Calculated properties

Formula	Space group	System	Method	Result
fluorite-type PtGa2	Fm-3m	Al substituting for Ga, 1 in 16	DFT-PBEsol	cell length a 5.928 Å; average bond length at the dopant site (4 nearest neighbors) 2.551 Å; relative variation of the volume per atom -0.115 %
Al2As3Ga	Imm2	-	DFT-PBEsol	cell length a 4.024 Å; unit cell dimension b 12.06 Å; c-axis lattice parameter 5.683 Å; density 4.195 g/cm³; mean nearest-neighbour distance 2.461 Å; smallest interatomic separation 2.460 Å